Computed values

Calculations on the neutral Ca_Si defect (4-fold site) in Ca2Pt4CuSi3 (#115) (30-atom cell, from the pure elements) with DFT-PBEsol yield a formation energy of 1.01 eV.

Calculations on ordered Mg0.25Cd0.5Zn0.25S0.75Te0.25 (#6) with DFT-PBEsol yield an electron band mass of 0.15 m_0.

With DFT-r2SCAN, we obtain for the Cl_Se defect (8-fold site) in Pd3Se2 (#63) (1 in 12) a unit cell dimension a of 3.619 angstrom, a b lattice parameter of 12.23 angstrom, a lattice parameter c of 7.810 angstrom, an average nearest-neighbor distance at the 8-coordinate dopant site of 2.816 angstrom and a volumetric strain based on volume per atom of 0.335 %.

With DFT-PBEsol, we obtain for a (110) slab of Cs2NaScH6 (#225) (9.4 Å film) an ionization potential (IP) of 4.94 eV.

With DFT-HSE06, we obtain for a (001) slab of Pd5AuIn6 (#10) (20.9 Å film) a DOS near EF (about ±0.2 eV) of 0.279 states/eV per atom.

With DFT-r2SCAN, we obtain for a (10-10) slab of Sc3AgIn2 (#164) (12.8 Å film) a ⟨dNN⟩ of 2.932 angstrom, a z_max − z_min of the slab's atomic positions of 11.52 angstrom and a smallest interatomic separation of 2.724 angstrom.

With DFT-r2SCAN, we obtain for a (101) slab of Ti4RuPd (#123) (11.7 Å film) a WF of 3.34 eV.

With DFT-r2SCAN, we obtain for Cd substituting for Ga in chalcopyrite AgGaS2 (I-42d) (1 in 8) a unit cell dimension a of 5.758 angstrom, a lattice parameter c of 10.54 angstrom, an average nearest-neighbor distance at the 4-coordinate dopant site of 2.505 angstrom and a volumetric strain based on volume per atom of 1.525 %.

With rVV10, we obtain for the Sb_Mg defect (site 2 of 2) in Mg2ZnSn5O8 (#25) (1 in 4) a ΔE_sub of 3.55 eV.

Calculations on a (110) slab of NbCoGe (#216) (18.0 Å film) with DFT-HSE06 yield an ionization potential (IP) of 4.38 eV.

With DFT-PBEsol, we obtain for a (110) slab of MgYAu2 (#123) (4.8 Å film) a WF of 3.57 eV.

Calculations on YbNiAl (P-62m) with DFT-PBEsol yield a DOS near EF (about ±0.2 eV) of 1.464 states/eV per atom.

With DFT (LDA), we obtain for BaMgCuAs2 (I-4m2) a DOS near EF (about ±0.4 eV) of 0.462 states/eV per atom.

Calculations on Mn5Ni (#189) with MEAM (force field) yield a c44 of 38.34 GPa, a polycrystalline Poisson's ratio ν (Hill average) of 0.356, a longitudinal wave velocity of the polycrystalline aggregate of 5.160 km s⁻¹, an isotropic aggregate VS of 2.441 km s⁻¹ and an elastic-constant Debye temperature TD of 354.8 K.

With DFT-HSE06, we obtain for the Pb_Co defect in Ta2Co (#140) (1 in 8) a ΔE_sub of 1.86 eV.

With DFT-r2SCAN, we obtain for Cd4Zn2SeS3Te2 (#8) (remark: doubtful: it includes the strain energy of another functional's geometry) a heat of formation of -0.63 eV/atom.

Calculations on Y2Al3S6 (#5) with PET-MAD-S 1.6 (machine-learned potential) yield a compression modulus of 55 GPa.

With DFT-PBEsol, we obtain for a neutral I vacancy in Rb4AuICl2 (P2/m) (32-atom cell) a net spin magnetization integrated over the cell of 1 μB and a highest spin moment of any atom of 0.018 μB.

Calculations on Ru2B3 (#194) with N12 yield a DOS near EF (about ±0.4 eV) of 0.220 states/eV per atom.

Calculations on the (10-10) surface of MoNi5 (P-62m) (7.5 Å film) with r2SCAN+rVV10 yield a WF of 4.89 eV.

Calculations on Ga2Al6N4SbAs3 (Cm) with DFT-PBEsol (remark: doubtful: the cell and its end members may not have kept one structure) yield a mixing energy relative to GaAl3N2Sb2 and GaAl3N2As2 in the Cmm2 structure of 28.82 meV atom⁻¹.

Calculations on a neutral Se-on-Hg antisite (site 3 of 3) in CdHg6ZnSe8 (P-42m) (32-atom cell, from the pure elements) with SG4 (remark: doubtful: it includes the strain energy of another functional's geometry) yield a formation energy of 1.67 eV.

With DFT-PBEsol, we obtain for Cu2La2O2SSe (P4mm) a calculated energy gap of 1.50 eV.

Calculations on TaPt (#51) with DFT-r2SCAN yield a unit cell dimension a of 4.653 angstrom, a b lattice parameter of 2.785 angstrom and a lattice parameter c of 4.999 angstrom.